Crystal	Symmetry	Method	Elastic shear modulus [GPa]	Young's modulus E [GPa]
BeZn3S4	R3m, #160	r2SCAN	40	102
RaBa2SrCe4As8	C2/m	r2SCAN	32	80